Simulation summary

DFT (r2SCAN) run on amorphous In-Ga oxide (In:Ga = 1:5), O atom (bonded to 1 In and 3 Ga; to 1 In and 2 Ga without the defect; 3.67 Å from the defect) at interstitial H (charge -1; as a hydroxyl; nearest metals Ga at 2.6 Å, In at 2.7 Å, Ga at 2.8 Å, Ga at 3.1 Å and Ga at 3.2 Å) (remark: such values missed their lab check; a learned potential made the glass; metals trap two of the electrons, and in HSE06 such forms are almost never as stable as charge +1; includes a lasting rearrangement of the glass) finished: quadrupole coupling C_Q of ¹⁷O = -2.16 MHz, field-gradient asymmetry η = 0.41
LAK on r2SCAN geometries run on amorphous indium-gallium oxide (1:2 In:Ga), O atom (bonded to 2 In and 1 Ga; 2.42 Å from the defect) at interstitial H (charge -1; as a hydroxyl; nearest metals Ga at 2.4 Å, Ga at 2.6 Å, In at 2.7 Å, Ga at 2.9 Å and In at 2.9 Å) (remark: such values missed their lab check; a learned potential made the glass; metals trap two of the electrons, and in HSE06 such forms are almost never as stable as charge +1; includes a lasting rearrangement of the glass) finished: quadrupole coupling C_Q of ¹⁷O = 3.65 MHz
DFT (r2SCAN) run on amorphous indium-zinc oxide (2:1 In:Zn), O atom (bonded to 2 In and 2 Zn; 3.75 Å from the defect) at an O vacancy holding two H (charge +2; as one H on metal and a hydroxyl; the missing O was bonded to 4 In; nearest metals In at 1.9 Å, In at 2.0 Å, In at 2.4 Å, In at 2.6 Å and In at 3.3 Å) (remark: such values missed their lab check; a learned potential made the glass; includes a lasting rearrangement of the glass; the sign means little, as η is near 1) finished: quadrupole coupling C_Q of ¹⁷O = -4.12 MHz, field-gradient asymmetry η = 0.97
LAK on r2SCAN geometries run on amorphous gallium-zinc oxide (5:1 Ga:Zn), O atom (bonded to 3 Ga; 3.03 Å from the defect) at an O vacancy (charge 0; the missing O was bonded to 3 Ga; nearest metals Ga at 1.5 Å, Ga at 1.6 Å, Ga at 2.2 Å, Ga at 3.1 Å and Zn at 3.5 Å) (remark: such values missed their lab check; a learned potential made the glass) finished: quadrupole coupling C_Q of ¹⁷O = 4.60 MHz
DFT (r2SCAN) run on amorphous gallium-zinc oxide (1:2 Ga:Zn), O atom (bonded to 1 Ga and 3 Zn; 3.90 Å from the defect) at interstitial H (charge +1; as a hydroxyl; nearest metals Zn at 2.3 Å, Zn at 2.4 Å, Ga at 2.6 Å, Zn at 2.7 Å and Zn at 3.1 Å) (remark: such values missed their lab check; a learned potential made the glass; includes a lasting rearrangement of the glass; the sign means little, as η is near 1) finished: quadrupole coupling C_Q of ¹⁷O = -3.05 MHz, field-gradient asymmetry η = 0.95
DFT (r2SCAN) run on amorphous indium-gallium oxide (2:1 In:Ga), O atom (bonded to 1 In and 2 Ga at 1.87 to 2.37 Å), pristine, quenched model 5 (remark: such values missed their lab check; a learned potential made the glass) finished: quadrupole coupling C_Q of ¹⁷O = 5.92 MHz, field-gradient asymmetry η = 0.65
HSE06 on r2SCAN geometries run on amorphous In-Ga-Zn-O (In:Ga:Zn = 3:2:1), O atom (bonded to 1 In and 2 Ga at 1.89 to 2.18 Å), pristine, quenched model 6 (remark: such values missed their lab check; a learned potential made the glass) finished: quadrupole coupling C_Q of ¹⁷O = 4.58 MHz
HSE06 on r2SCAN geometries run on amorphous gallium-zinc oxide (1:5 Ga:Zn), O atom (bonded to 1 Ga and 3 Zn at 1.89 to 2.08 Å), pristine, quenched model 6 (remark: such values missed their lab check; a learned potential made the glass) finished: quadrupole coupling C_Q of ¹⁷O = 2.12 MHz
HSE06 on r2SCAN geometries run on amorphous In-Ga-Zn-O (In:Ga:Zn = 2:3:1), O atom (bonded to 1 In and 2 Ga at 1.87 to 2.17 Å), pristine, quenched model 4 (remark: such values missed their lab check; a learned potential made the glass) finished: quadrupole coupling C_Q of ¹⁷O = 4.81 MHz
DFT (r2SCAN) run on amorphous gallium-zinc oxide (2:1 Ga:Zn), O atom (bonded to 2 Ga and 1 Zn; 2.77 Å from the defect) at an O vacancy (charge 0; the missing O was bonded to 2 Ga and 1 Zn; nearest metals Ga at 1.7 Å, Zn at 1.7 Å, Ga at 2.4 Å, Ga at 3.2 Å and Ga at 3.5 Å) (remark: such values missed their lab check; a learned potential made the glass; the sign means little, as η is near 1) finished: quadrupole coupling C_Q of ¹⁷O = 5.43 MHz, field-gradient asymmetry η = 0.98
LAK on r2SCAN geometries run on amorphous In-Ga-Zn-O (In:Ga:Zn = 2:1:3), O atom (bonded to 2 In and 1 Zn; 2.64 Å from the defect) at interstitial H (charge -1; as a hydroxyl; nearest metals Ga at 2.3 Å, Zn at 2.6 Å, Ga at 2.6 Å, In at 2.8 Å and In at 2.8 Å) (remark: such values missed their lab check; a learned potential made the glass; metals trap two of the electrons, and in HSE06 such forms are almost never as stable as charge +1; includes a lasting rearrangement of the glass) finished: quadrupole coupling C_Q of ¹⁷O = 5.85 MHz
HSE06 on r2SCAN geometries run on InGaZnO4 quenched into the amorphous state at 270 K ps⁻¹, O atom (bonded to 1 In, 1 Ga and 1 Zn; to 2 In and 1 Ga without the defect; 2.22 Å from the defect) at an O vacancy with one H 4.6 Å away (charge +1; as H on metal; the missing O was bonded to 1 In and 3 Zn; the metals nearest to the vacant site are Zn at 1.9 Å, Zn at 2.3 Å, In at 2.6 Å, Zn at 2.9 Å and Ga at 3.2 Å) (remark: such values missed their lab check; a learned potential made the glass; includes a lasting rearrangement of the glass) finished: quadrupole coupling C_Q of ¹⁷O = 4.06 MHz
DFT (r2SCAN) run on amorphous In-Ga-Zn-O (In:Ga:Zn = 1:4:1), O atom (bonded to 1 In, 1 Ga and 1 Zn; 2.74 Å from the defect) at interstitial H (charge -1; as H on metal; nearest metals Zn at 1.7 Å, Zn at 1.7 Å, Ga at 2.6 Å, Ga at 3.1 Å and In at 3.3 Å) (remark: such values missed their lab check; a learned potential made the glass; usually not the lowest form at this charge) finished: quadrupole coupling C_Q of ¹⁷O = 5.35 MHz, field-gradient asymmetry η = 0.74
DFT (r2SCAN) run on amorphous In-Zn oxide (In:Zn = 1:5), O atom (bonded to 1 In and 3 Zn; 3.21 Å from the defect) at interstitial H (charge -1; as a hydroxyl; nearest metals Zn at 2.5 Å, Zn at 2.5 Å, Zn at 2.5 Å, Zn at 2.6 Å and Zn at 3.1 Å) (remark: such values missed their lab check; a learned potential made the glass; it may ionize in a larger cell; metals trap two of the electrons, and in HSE06 such forms are almost never as stable as charge +1) finished: quadrupole coupling C_Q of ¹⁷O = 2.37 MHz, field-gradient asymmetry η = 0.49
LAK on r2SCAN geometries run on amorphous In-Ga-Zn-O (In:Ga:Zn = 3:1:1), O atom (bonded to 3 In and 1 Zn; 2.66 Å from the defect) at an O vacancy (charge +2; the missing O was bonded to 4 In; nearest metals In at 2.2 Å, In at 2.5 Å, In at 2.6 Å, In at 2.7 Å and In at 3.1 Å) (remark: such values missed their lab check; a learned potential made the glass; the sign means little, as η is near 1) finished: quadrupole coupling C_Q of ¹⁷O = -3.25 MHz
DFT (r2SCAN) run on amorphous indium-zinc oxide (5:1 In:Zn), O atom (bonded to 4 In; to 3 In without the defect; 2.74 Å from the defect) at interstitial H (charge -1; as H on metal; nearest metals In at 1.8 Å, Zn at 1.9 Å, In at 2.8 Å, Zn at 2.9 Å and In at 2.9 Å) (remark: such values missed their lab check; a learned potential made the glass; usually not the lowest form at this charge) finished: quadrupole coupling C_Q of ¹⁷O = 1.18 MHz, field-gradient asymmetry η = 0.80
DFT (r2SCAN) run on amorphous indium-zinc oxide (1:1 In:Zn), O atom (bonded to 4 In at 2.09 to 2.33 Å), pristine, quenched model 7 (remark: such values missed their lab check; a learned potential made the glass) finished: quadrupole coupling C_Q of ¹⁷O = -1.60 MHz, field-gradient asymmetry η = 0.47